Calculated properties

## ZnMnScS4 (Imma), at 600 K
r2SCAN meta-GGA results
wavenumber below which modes carry 50% of the heat in a polycrystal with 100 nm grains: 61 cm^-1
wavenumber below which modes carry 90% of the heat in a polycrystal with 100 nm grains: 159 cm^-1

## α-strontium orthophosphate, calculated at 300 K
r2SCAN meta-GGA results
wavenumber below which modes carry 50% of the heat in a polycrystal with 100 nm grains: 90 cm^-1
wavenumber below which modes carry 90% of the heat in a polycrystal with 100 nm grains: 227 cm^-1

## lithium nitride hydride (Li₄NH) (I4₁/a, No. 88), calculated at 300 K
r2SCAN meta-GGA results
wavenumber below which modes carry 50% of the heat in a polycrystal with 100 nm grains: 125 cm^-1
wavenumber below which modes carry 90% of the heat in a polycrystal with 100 nm grains: 314 cm^-1

## SrGeF (R3̄m, No. 166), calculated at 600 K
r2SCAN meta-GGA results
wavenumber below which modes carry 50% of the heat in a polycrystal with 100 nm grains: 76 cm^-1
wavenumber below which modes carry 90% of the heat in a polycrystal with 100 nm grains: 133 cm^-1

## lithium orthotantalate (Li₃TaO₄) (C2/m, No. 12), calculated at 300 K
r2SCAN meta-GGA results
wavenumber below which modes carry 50% of the heat in a polycrystal with 100 nm grains: 106 cm^-1
wavenumber below which modes carry 90% of the heat in a polycrystal with 100 nm grains: 289 cm^-1

## Li2TeO4 (P4122), at 300 K
r2SCAN meta-GGA results
wavenumber below which modes carry 50% of the heat in a polycrystal with 100 nm grains: 59 cm^-1
wavenumber below which modes carry 90% of the heat in a polycrystal with 100 nm grains: 192 cm^-1

## CuAlGeTe₄ (I4̄, No. 82), calculated at 600 K
r2SCAN+rVV10 results
wavenumber below which modes carry 50% of the heat in a polycrystal with 100 nm grains: 40 cm^-1
wavenumber below which modes carry 90% of the heat in a polycrystal with 100 nm grains: 72 cm^-1

## Rb₂LuScS₄ (P3̄m1, No. 164), calculated at 300 K
r2SCAN+rVV10 results
wavenumber below which modes carry 50% of the heat in a polycrystal with 100 nm grains: 75 cm^-1
wavenumber below which modes carry 90% of the heat in a polycrystal with 100 nm grains: 207 cm^-1

## FeCrTeO₆ (P4₂nm, No. 102), calculated at 300 K
r2SCAN+U results
wavenumber below which modes carry 50% of the heat in a polycrystal with 100 nm grains: 123 cm^-1
wavenumber below which modes carry 90% of the heat in a polycrystal with 100 nm grains: 269 cm^-1

## La₆MnSn₂S₁₄ (P3, No. 143), calculated at 600 K
r2SCAN meta-GGA results
wavenumber below which modes carry 50% of the heat in a polycrystal with 100 nm grains: 35 cm^-1
wavenumber below which modes carry 90% of the heat in a polycrystal with 100 nm grains: 70 cm^-1

## huebnerite manganese(II) tungstate, calculated at 600 K
r2SCAN+U results
wavenumber below which modes carry 50% of the heat in a polycrystal with 100 nm grains: 83 cm^-1
wavenumber below which modes carry 90% of the heat in a polycrystal with 100 nm grains: 523 cm^-1

## magnesium nitride (Mg₃N₂) (R3̄c, No. 167), calculated at 600 K
r2SCAN meta-GGA results
wavenumber below which modes carry 50% of the heat in a polycrystal with 100 nm grains: 162 cm^-1
wavenumber below which modes carry 90% of the heat in a polycrystal with 100 nm grains: 377 cm^-1

## warwickite-type MgGaO(BO₃), calculated at 300 K
r2SCAN meta-GGA results
wavenumber below which modes carry 50% of the heat in a polycrystal with 100 nm grains: 114 cm^-1
wavenumber below which modes carry 90% of the heat in a polycrystal with 100 nm grains: 296 cm^-1

## KNiAsO₄ (R3̄, No. 148), calculated at 600 K
r2SCAN+U results
wavenumber below which modes carry 50% of the heat in a polycrystal with 100 nm grains: 56 cm^-1
wavenumber below which modes carry 90% of the heat in a polycrystal with 100 nm grains: 168 cm^-1

## BaPtO3 (P63mc), at 300 K
r2SCAN meta-GGA results
wavenumber below which modes carry 50% of the heat in a polycrystal with 100 nm grains: 158 cm^-1
wavenumber below which modes carry 90% of the heat in a polycrystal with 100 nm grains: 307 cm^-1

## cubic calcium fluoride, calculated at 600 K
r2SCAN meta-GGA results
wavenumber below which modes carry 50% of the heat in a polycrystal with 100 nm grains: 151 cm^-1
wavenumber below which modes carry 90% of the heat in a polycrystal with 100 nm grains: 282 cm^-1

## ScHfTaO₆ (P4₂nm, No. 102), calculated at 300 K
r2SCAN meta-GGA results
wavenumber below which modes carry 50% of the heat in a polycrystal with 100 nm grains: 92 cm^-1
wavenumber below which modes carry 90% of the heat in a polycrystal with 100 nm grains: 253 cm^-1

## Sn₃TeSe₈ (R3̄m, No. 166), calculated at 600 K
r2SCAN+rVV10 results
wavenumber below which modes carry 50% of the heat in a polycrystal with 100 nm grains: 41 cm^-1
wavenumber below which modes carry 90% of the heat in a polycrystal with 100 nm grains: 101 cm^-1

## Cu₂BeGeTe₄ (I4̄, No. 82), calculated at 300 K
r2SCAN+rVV10 results
wavenumber below which modes carry 50% of the heat in a polycrystal with 100 nm grains: 52 cm^-1
wavenumber below which modes carry 90% of the heat in a polycrystal with 100 nm grains: 97 cm^-1

## AsSBr (P2₁/c, No. 14), calculated at 600 K
r2SCAN+rVV10 results
wavenumber below which modes carry 50% of the heat in a polycrystal with 100 nm grains: 35 cm^-1
wavenumber below which modes carry 90% of the heat in a polycrystal with 100 nm grains: 130 cm^-1

## Na₂TeBr₆ (R3̄, No. 148), calculated at 300 K
r2SCAN+rVV10 results
wavenumber below which modes carry 50% of the heat in a polycrystal with 100 nm grains: 31 cm^-1
wavenumber below which modes carry 90% of the heat in a polycrystal with 100 nm grains: 82 cm^-1

## CsCr5S8 (C2/m), at 300 K
r2SCAN meta-GGA results
wavenumber below which modes carry 50% of the heat in a polycrystal with 100 nm grains: 109 cm^-1
wavenumber below which modes carry 90% of the heat in a polycrystal with 100 nm grains: 202 cm^-1

## Ga2Te5 (C2/m), at 600 K
r2SCAN+rVV10 results
wavenumber below which modes carry 50% of the heat in a polycrystal with 100 nm grains: 38 cm^-1
wavenumber below which modes carry 90% of the heat in a polycrystal with 100 nm grains: 91 cm^-1

## Ba₂YSe₃ (C2/m, No. 12), calculated at 600 K
r2SCAN+rVV10 results
wavenumber below which modes carry 50% of the heat in a polycrystal with 100 nm grains: 51 cm^-1
wavenumber below which modes carry 90% of the heat in a polycrystal with 100 nm grains: 94 cm^-1

## BGGS (BaGa₂GeS₆) (P1, No. 1), calculated at 600 K
r2SCAN meta-GGA results
wavenumber below which modes carry 50% of the heat in a polycrystal with 100 nm grains: 36 cm^-1
wavenumber below which modes carry 90% of the heat in a polycrystal with 100 nm grains: 171 cm^-1

## FeV(PO₄)₂F₂ (P1̄, No. 2), calculated at 600 K
r2SCAN+U results
wavenumber below which modes carry 50% of the heat in a polycrystal with 100 nm grains: 88 cm^-1
wavenumber below which modes carry 90% of the heat in a polycrystal with 100 nm grains: 459 cm^-1

## gallium(III) phosphide (GaP) (P4₂/mnm, No. 136), calculated at 300 K
r2SCAN meta-GGA results
wavenumber below which modes carry 50% of the heat in a polycrystal with 100 nm grains: 92 cm^-1
wavenumber below which modes carry 90% of the heat in a polycrystal with 100 nm grains: 161 cm^-1

## Mg₄MnSe₅ (I4̄, No. 82), calculated at 300 K
r2SCAN+rVV10 results
wavenumber below which modes carry 50% of the heat in a polycrystal with 100 nm grains: 60 cm^-1
wavenumber below which modes carry 90% of the heat in a polycrystal with 100 nm grains: 114 cm^-1

## gold difluoride (AuF₂) (Cmce, No. 64), calculated at 300 K
r2SCAN+rVV10 results
wavenumber below which modes carry 50% of the heat in a polycrystal with 100 nm grains: 61 cm^-1
wavenumber below which modes carry 90% of the heat in a polycrystal with 100 nm grains: 377 cm^-1

## SrAl₂Te₄ (I422, No. 97), calculated at 600 K
r2SCAN+rVV10 results
wavenumber below which modes carry 50% of the heat in a polycrystal with 100 nm grains: 45 cm^-1
wavenumber below which modes carry 90% of the heat in a polycrystal with 100 nm grains: 306 cm^-1

## lanthanum aluminum oxide (LaAlO₃) (Imma, No. 74), calculated at 300 K
r2SCAN meta-GGA results
wavenumber below which modes carry 50% of the heat in a polycrystal with 100 nm grains: 237 cm^-1
wavenumber below which modes carry 90% of the heat in a polycrystal with 100 nm grains: 476 cm^-1

## Ca2PtRhO6 (C2/m), at 600 K
r2SCAN meta-GGA results
wavenumber below which modes carry 50% of the heat in a polycrystal with 100 nm grains: 124 cm^-1
wavenumber below which modes carry 90% of the heat in a polycrystal with 100 nm grains: 328 cm^-1